Simulation summary

HSE06 on r2SCAN geometries predicts that an O atom (neighbours Ga at 1.86 Å (which has 4 O), Ga at 1.89 Å (3 O), Zn at 1.96 Å (4 O); 2.89 Å from the defect) at an O vacancy (charge +1; the missing O was bonded to 1 Ga and 2 Zn; nearest metals Ga at 1.8 Å, Zn at 2.1 Å, Zn at 2.1 Å, Zn at 3.2 Å and Zn at 3.5 Å) in a-InGaZnO4 model prepared by cooling at 3 K/ps (remark: a learned potential made the glass; this form is never the stable one in HSE06) has an atomic s spin population ρ_s in the PAW sphere of 0.008 electrons and a p-orbital spin population in the atom's PAW sphere of 0.047 electrons.